Computed values

compound & space group & case & theory & shortest Cl-N distance [Å] & shortest Cl-Nb distance [Å] & distance of Cl from the nearest ideal N site (a vacated one) [Å] & length of Cl's hop [Å] \\
\hline
hexagonal N1 Nb1 & P$\bar{6}$m2, no. 187 & migration of the Cl interstitial, in its equilibrium configuration Cl kicks out a host N and occupies its site, at the rate-limiting transition state for 3D diffusion, Cl coordinated by 1 N and 1 Nb, host N displaced off-lattice & r2SCAN & 1.71 & 2.13 & 1.09 & 1.05 \\